Calculations on the (100) face of magnesium nickel oxide MgNiO3 (space group Pnma, No. 62) (7.7-Å-thick slab) with AM05 (remark: doubtful: it includes the strain energy of another functional's geometry) yield a surface energy of 1.56 J/m2. Calculations on a neutral Sb-on-Zr antisite defect (11-fold site) in Zr6SiSb2 (space group P31m, No. 157) (27-atom simulation cell) with r2SCAN+SOC (remark: doubtful: the average over energy may be far from the value at the Fermi level itself, and can even change the other way) yield a density of states within about 0.4 eV of the Fermi level of 0.513 states/eV per atom. Calculations on a Cu atom occupying a Ni lattice site in strontium ruthenium nickel silicide SrRuNiSi2 (space group I-4m2, No. 119) (1 of 5 replaced) with r2SCAN yield a density of states within about 0.4 eV of the Fermi level of 0.430 states/eV per atom. With PBEsol, we obtain for a neutral Ru vacancy in Nb3Ru (space group P4/mmm) (32-atom cell, Ru-rich) a formation energy of 3.46 eV. With AM05, we obtain for a Pt atom occupying an Ir lattice site in strontium iridium cobalt silicide Sr2IrCoSi2 (space group P-4m2, No. 115) (1 of 4 replaced) a density of states within about 0.4 eV of the Fermi level of 0.550 states/eV per atom. Calculations on the (110) face of calcium vanadium oxide Ca2V2O7 (space group C2/m, No. 12) (5.6-Å-thick slab) with PBEsol yield an ionization potential of 6.83 eV. With revTPSS, we obtain for a W atom occupying a Ti lattice site in AlTi2C MAX phase (space group P63/mmc, No. 194) (1 of 16 replaced) a density of states within about 0.4 eV of the Fermi level of 0.394 states/eV per atom. Calculations on the Nb-Pt-Al compound Nb2PtAl3 (space group P63/mmc, No. 194) with MACE-MPA-0 (machine-learned potential) yield an elastic constant C44 of 75.24 GPa, a highest zone-centre vibration of the computed cell of 428.4 cm⁻¹, a Poisson's ratio (Hill average) of 0.290, a longitudinal speed of sound in a polycrystal of 5.929 km/s, a transverse speed of sound in a polycrystal of 3.223 km/s and an elastic Debye temperature of 425.6 K.